Simulation summary

Calculations on indium substituting for hafnium near the interface of amorphous HfO2 on amorphous In3GaZn2O8 (1.2 Å into the amorphous HfO2 from interface 1, at a site bonded to 6 O) with TASK (remark: one site in one model; shallow levels aren't counted) yield a lowest-formation-energy charge state across the whole amorphous In3GaZn2O8 band gap of -1 e.
With PBEsol ΔSCF on r2SCAN+rVV10 geometries, we obtain for an F atom (bonded to Si; F-Si 1.59 Å; one of 2 alike) of intact adsorbed SiF4 on (001)-oriented monoclinic HfO2 after surface hydroxylation (7.6 × 10¹⁴ OH/cm² in bridging sites) (coverage 0.95 per nm²) (remark: its lab check passed, but had no case like this) a F 1s binding energy (referenced to the vacuum level of the adsorbate-free surface, calibrated to one measured line) of 691.21 eV.
With B2GP-PLYP-D3(BJ)//ωB97X-D3(BJ), we obtain for the gas-phase dissociative ionization e⁻ + MgCp(OSiMe3) → MgCp + OSiMe3⁺ (rearranged) + 2 e⁻ (remark: not checked against measurements) a thermochemical reaction threshold ΔE(0 K) of 10.98 eV.
With PBEsol on HSE06 geometries, we obtain for a Sn_As center in ZB GaAs (charge 0, spin 1/2, about C1 symmetry, nucleus: As with 4 Ga at 2.45 to 2.47 Å, 4.05 Å from the atom with the most spin) (remark: probably depends on the cell's size; sensitive to the k-mesh; the isotropic part lacks core polarization; in a test radical the isotropic part was over 25% off the all-electron value) an isotropic part of the ⁷⁵As hyperfine interaction of 11.7 MHz and a ⁷⁵As dipolar hyperfine coupling A_dip (A∥ = A_iso + 2A_dip) of 16.7 MHz.
With transition-state theory on HSE06-D3(BJ)//r2SCAN+rVV10, we obtain for the reaction N-Ta(NtBu)(NEt2)2* + NH3 + NH3 → N-Ta(NtBu)(NH2)(NEt2)* + HNEt2 + NH3 (co-reactant's ligand exchange; following N-H* + Ta(NtBu)(NEt2)3 → N-Ta(NtBu)(NEt2)2* + HNEt2; the grafted Ta is bonded to one NH of the surface) on β-Si3N4(0001) with respective NH2 and NH surface densities of 6.0 and 6.0 nm⁻² (1.50 nm² cell) (remark: r2SCAN+rVV10 missed its lab check on barriers) a log_10 k(100 °C) for barrier crossing by the adsorbed reactant (k in s⁻¹) of -6.1, a log_10 k(200 °C) for barrier crossing by the adsorbed reactant (k in s⁻¹) of -2.8, a log_10 k(300 °C) for barrier crossing by the adsorbed reactant (k in s⁻¹) of -0.7 and a log_10 k(400 °C) for barrier crossing by the adsorbed reactant (k in s⁻¹) of 0.8.
With r2SCAN, we obtain for an O atom (bonded to 4 In at 2.03 to 2.50 Å) in amorphous In-Ga-Zn oxide (In:Ga:Zn = 10:1:1) (defect-free, quenched sample 6) (remark: such values missed their lab check; a learned potential made the glass) a ¹⁷O quadrupole coupling C_Q (eQV_zz/h) of -2.89 MHz and an EFG asymmetry parameter η of 0.52.
With r2SCAN ΔSCF, we obtain for an O atom (neighbours Ga at 1.82 Å (which has 4 O), Ga at 1.91 Å (4 O), Ga at 1.92 Å (4 O); 1.72 Å from the defect) at an O vacancy (charge +2; the missing O was bonded to 2 Ga and 1 Zn; nearest metals Ga at 1.8 Å, Zn at 2.3 Å, Ga at 2.4 Å, Ga at 3.1 Å and Ga at 3.1 Å) in gallium zinc oxide (amorphous, 2 Ga per 1 Zn) (remark: not checked against measurements; a learned potential made the glass; without the cell's charged background, about 0.2 eV higher per unit of positive charge) a ΔBE(O 1s) relative to the O mean in the defect-free film of 0.93 eV.
Calculations on dissolved Zr in Ta2N (P-31m) (rich limits set by the pure elements or spontaneous vacancies, ignoring other compounds) with optB86b-vdW on r2SCAN geometries (remark: the same calculation in r2SCAN missed its lab check) yield a Q (V_Ta mechanism, equilibrium, Ta-rich, from the most stable site) of 6.18 eV and an activation energy for Ta-vacancy-mediated diffusion at equilibrium under N-rich conditions, referenced to the most stable site of 4.63 eV.
With LAK on r2SCAN geometries, we obtain for an O atom (bonded to 3 In and 1 Zn; 3.17 Å from the defect) at interstitial H (charge +1; as a hydroxyl; nearest metals Ga at 2.4 Å, Zn at 2.4 Å, Zn at 2.6 Å, In at 2.6 Å and In at 2.7 Å) in amorphous In-Ga-Zn-O (In:Ga:Zn = 3:2:1) (remark: such values missed their lab check; a learned potential made the glass) a ¹⁷O quadrupole coupling C_Q (eQV_zz/h) of -3.06 MHz.
With ωB97M-V/SMD//B3LYP-D4, we obtain for the fourth transition state in the aqueous cleavage of the Ge-O bond of Ge(OH)-OGeOH (a cluster model of GeO) by HCl (3 further explicit waters, etchant at 1 mol/L, its parts already together, associative path; at this point: Ge-Cl forms and Ge-O breaks) a Wiberg bond index of the Ge–O bond to the leaving group of 0.35, an IAO partial charge of the central Ge of 0.82 e, an IAO partial charge of the leaving oxygen atom of -0.78 e and a Wiberg index for the partially formed Ge-Cl bond of 0.39.
Calculations on F_O-Fe_Ga in monoclinic Ga2O3 (charge 0, spin 2, on the O site with 3 Ga at a mean 1.91 Å and the Ga site with 6 O at a mean 2.00 Å, about C1 symmetry, nucleus: Fe with 5 O at 1.98 to 2.19 Å and 1 F at 2.26 Å, part of the defect and with the most spin) with DD-PBE0 on HSE06 geometries yield a N↑ − N↓ in the atom's Voronoi cell of 3.705 electrons.
Calculations on Mg on Sc's site in ScAl (Pm-3m) with r2SCAN (remark: not checked against measurements) yield a dissolution energy of Mg with elemental bulk Mg and Sc as reference states of 0.91 eV.
With r2SCAN ΔSCF, we obtain for an O atom (of a hydroxyl; neighbours Zn at 2.05 Å (which has 4 O), In at 2.23 Å (6 O), In at 2.27 Å (4 O); H at 0.974 Å; 0.97 Å from the defect) at interstitial H (charge -1; as a hydroxyl; nearest metals In at 2.6 Å, Zn at 2.7 Å, In at 2.7 Å, Zn at 2.9 Å and Zn at 2.9 Å) in indium zinc oxide (amorphous, 1 In per 3 Zn) (remark: a learned potential made the glass; it may ionize in a larger cell; metals trap two of the electrons, and in HSE06 such forms are almost never as stable as charge +1; includes a lasting rearrangement of the glass; without the cell's charged background, about 0.2 eV higher per unit of positive charge) a ΔBE(O 1s) relative to the O mean in the defect-free film of 1.49 eV.
Calculations on the second saddle point on the aqueous F⁻ cleavage path of the Si-Si bond of Si(SiH3)(OH)2-SiH3 (cluster model of silicon) (4 further explicit waters, etchant at 1 mol/L, associative path; at this point: Si-Si breaks) with B3LYP-D4/C-PCM yield a Si–Si_LG distance (LG: leaving group) of 3.254 angstrom and an imaginary frequency magnitude of 65 cm⁻¹.
With r2SCAN, we obtain for Al_Y-Si_Y in cubic Y2O3 (Ia-3, cubic) (charge -1, on the Y site with 6 O at 2.28 Å and the Y site with 6 O at 2.25 to 2.33 Å) a net atomic charge from Bader analysis for one Y atom 3.2 Å from the center of the defect of 2.20 e, a net atomic charge from Bader analysis for one O atom 3.4 Å from the center of the defect of -1.43 e, a Bader charge on a single O atom at 3.6 Å from the defect centre, the lower of 2 distinct values there of -1.58 e, a Bader charge on a single O atom at 3.6 Å from the defect centre, the higher of 2 distinct values there of -1.42 e, a net atomic charge from Bader analysis for one O atom 3.7 Å from the center of the defect of -1.56 e and a net atomic charge from Bader analysis for one O atom 4.6 Å from the center of the defect of -1.42 e.
Calculations on α-In2Se3-type In2SSe2 QL, atomic order S-In-Se-In-Se (bottom first) (the polar form is the one with its fourfold metal below, in the reversed form with its fourfold metal above, on the polar form's lattice) with LDA (remark: not checked against measurements) yield an energy relative to the polar phase of 6.50 meV per 5-atom cell and a vacuum-to-vacuum electrostatic potential step (top minus bottom) of 1.486 V.